DFT results

PBEsol gives CuHg2AlSe4 (space group Cm) a V/N of 24.9 A^3/atom.